Computed values

ZrV2H4 [I4_1/a, no. 88], under biaxial strain of +3.6% in the (110) plane by PBE → lattice constant c 8.173 Å, density 5.371 g/cm3, average nearest-neighbour interatomic distance 1.859 Å, minimum first-shell distance around H 1.816 Å, first-shell H bond distance (max.) 2.230 Å, ε_⊥ (normal to the (110) plane) -3.201 %
Mg2Sc [P6_3/mmc, no. 194] by MACE-MPA-0 (machine-learned potential) → volume 23.6 Å³ per atom